DFT results

When a Zn atom (bonded to 5 O; 3.82 Å from the defect) at interstitial H (charge -1; as H on metal; nearest metals Zn at 1.7 Å, In at 1.8 Å, Ga at 3.0 Å, Zn at 3.0 Å and Ga at 3.5 Å) in amorphous InGaZnO4 generated with a cooling rate of 270 K/ps is calculated with r²SCAN (remark: not checked against measurements; a learned potential made the glass; usually not the lowest form at this charge; without the cell's charged background, about 0.2 eV higher per unit of positive charge; with the core hole its sign may differ), the Zn 1s binding energy shift in the initial-state approximation, relative to the Zn mean in the pristine film is -0.36 eV and the defect-induced initial-state shift in the Zn 1s binding energy of the same atom is 0.02 eV.